r²SCAN+rVV10 run on BaSrMgSe3 [Pnma, No. 62], at 300 K finished: a-axis lattice thermal conductivity of a single 100 nm grain = 1.3 W/(m·K), κL ∥ b (within one 100 nm grain) = 1.8 W/(m·K), κL ∥ c (within one 100 nm grain) = 0.96 W/(m·K)
r²SCAN run on NaPdZr2F11 [C2/m, No. 12] finished: net spin moment = 0.0 Bohr magnetons per atom